Calculated properties

## MnCoPd₃Ni₃ in P4̄m2, no. 115
PBEsol results
cell volume per atom: 12.4 Å³ per atom

## TiTaGe₂ in R3̄m, no. 166
LDA (VWN) results
DOS near EF (about ±0.2 eV): 0.630 states/eV per atom
average electron speed at the Fermi level: 3.916 10⁵ m/s

## Al4PSb3 in Pmm2, +2% biaxial strain in the (001) plane, other dimensions held
PBEsol results
remark: without LO-TO splitting
highest optical phonon frequency at Γ: 374 1/cm

## CoPt₂Si₆ in Immm, no. 71
PET-OMat-S (machine-learned potential) results
ΔEf: -0.45 eV per atom